Simulation summary

| compound | symmetry | case | method | energy of formation [eV] |
|---|---|---|---|---|
| Ti3Pt5 | Ibam | neutral Pt vacancy, site 8g at 0 0.24 0.25, Pt-rich | DFT (r2SCAN) | 2.4 |